Q: What does harmonic transition-state theory on rev-vdW-DF2 give for the dissociation step *CH2NH → *CH2 + *NH on the (111) facet of Ir (remark: this method missed its lab check on barriers)?
A: The log10 k_fwd (s⁻¹) at 200 °C is -0.6, the log10 k_fwd (s⁻¹) at 300 °C is 2.0, the log10 k_fwd (s⁻¹) at 400 °C is 3.8, the log10 of the reverse rate constant in s⁻¹ at 300 °C, per site at unit coverages is 0.2 and the log₁₀ of the surface reaction probability per collision from the gas phase at 300 °C is -0.3.

Task: estimate the harmonic transition-state theory on rev-vdW-DF2 result for the reaction Mo(NH)(OH)* → MoO(NH)* + H* on Mo/N-terminated β-Mo2N(001) (remark: this method missed its lab check on barriers).
Answer: log10 k_fwd (s⁻¹) at 200 °C 4.4, log10 k_fwd (s⁻¹) at 300 °C 5.9, log10 k_fwd (s⁻¹) at 400 °C 6.9 and log10 of the reverse rate constant in s⁻¹ at 300 °C, per site at unit coverages -0.6